Compound & Symmetry & Case & Method & Remark & Result \\
\hline
RhSi & Pnma & Mn on Si's site & r²SCAN & not checked against measurements & solution energy (against bulk Mn and bulk Si) 1.95 eV \\
tantalum mononitride & P-6m2 & $\mathrm{Pt_{N}}$ defect & RPBE on r2SCAN geometries & not checked against measurements & solution energy (against bulk Pt and N2) 9.06 eV \\
titanium mononitride & Fm-3m & $\mathrm{Sn_{i}}$ defect & PBEsol on r2SCAN geometries & not checked against measurements; it pushes an atom of N off its site & solution energy (against bulk Sn) 14.73 eV \\
Ag_i in amorphous InGaZnO$_{4}$ & - & charge +1, Fermi level at mid-gap, mean over cells' lowest sites & HSE06 on r2SCAN geometries & not checked against measurements; a learned potential made the glass & solution energy (against a free Ag atom) -2.35 eV \\
hafnium diboride & P6/mmm & $\mathrm{Ni_{Hf}}$ defect, rich limits set by the pure elements or spontaneous vacancies, ignoring other compounds & PBEsol on r2SCAN geometries & not checked against measurements; may not be converged with the cell's size & solution energy (Hf-rich, Ni from bulk Ni) 4.50 eV; solution energy (B-rich, Ni from bulk Ni) 1.27 eV \\
titanium monosilicide & Pnma & $\mathrm{Fe_{Si}}$ defect, rich limits set by the pure elements or spontaneous vacancies, ignoring other compounds & optB86b-vdW on r2SCAN geometries & not checked against measurements & solution energy (Ti-rich, Fe from bulk Fe) -0.05 eV; solution energy (Si-rich, Fe from bulk Fe) 1.50 eV \\
molybdenum hemicarbide & Pbcn & $\mathrm{Au_{C}}$ defect, rich limits set by the pure elements or spontaneous vacancies, ignoring other compounds & RPBE on r2SCAN geometries & not checked against measurements & solution energy (Mo-rich, Au from bulk Au) 6.14 eV; solution energy (C-rich, Au from bulk Au) 6.69 eV \\
interstitial Ir in organosilicate glass (SiCOH) with a methyl-to-Si ratio of 1 & - & charge +1, Fermi level at mid-gap, mean over cells' lowest sites & HSE06 on r2SCAN geometries & not checked against measurements; the glass is a bond-switching model & solution energy (against a free Ir atom) -2.15 eV \\
ZrB2 & P6/mmm & Sn on B's site, rich limits set by the pure elements or spontaneous vacancies, ignoring other compounds & RPBE on r2SCAN geometries & not checked against measurements; may not be converged with the cell's size & solution energy (Zr-rich, Sn from bulk Sn) 5.39 eV; solution energy (B-rich, Sn from bulk Sn) 6.89 eV \\
Zr_i in amorphous W$_{36}$Si$_{14}$N$_{50}$ & - & relaxed from the largest voids, mean over sites & PBEsol on r2SCAN geometries & not checked against measurements; a learned potential made the glass & solution energy (against bulk Zr) -2.50 eV \\
Ni_i in amorphous GeO$_{2}$ & - & charge +3, Fermi level at mid-gap, mean over cells' lowest sites & r2SCAN+rVV10 on r2SCAN geometries & not checked against measurements; a learned potential made the glass; charge or spin leaves the guest in some cells; an electronic state is unsure & solution energy (against bulk Ni) 2.94 eV; solution energy (against a free Ni atom) -1.91 eV \\
niobium mononitride & P-6m2 & $\mathrm{Zn_{Nb}}$ defect & optB86b-vdW on r2SCAN geometries & not checked against measurements & solution energy (against bulk Zn and bulk Nb) 4.06 eV \\
MoP & P-6m2 & Au on Mo's site, rich limits set by the pure elements or spontaneous vacancies, ignoring other compounds & r²SCAN & not checked against measurements & solution energy (Mo-rich, Au from bulk Au) 3.67 eV; solution energy (P-rich, Au from bulk Au) 2.26 eV \\
dititanium nitride & P4$_{2}$/mnm & $\mathrm{Cd_{i}}$ defect & PBEsol on r2SCAN geometries & not checked against measurements & solution energy (against bulk Cd) 6.14 eV \\
nickel disilicide & Fm-3m & $\mathrm{Ag_{i}}$ defect & optB86b-vdW on r2SCAN geometries & not checked against measurements; it pushes an atom of Si off its site & solution energy (against bulk Ag) 4.00 eV \\
purple gold & Fm-3m & helium trapped by the gold vacancy, He next to 8 Al and 5 Au, including the vacancy's formation, He taken from He gas, removed Au referred to the pure element & r²SCAN & not checked against measurements; a site further from the vacancy may bind it more & solution energy (without zero-point energy) 4.25 eV; solution energy (with zero-point energy) 4.35 eV \\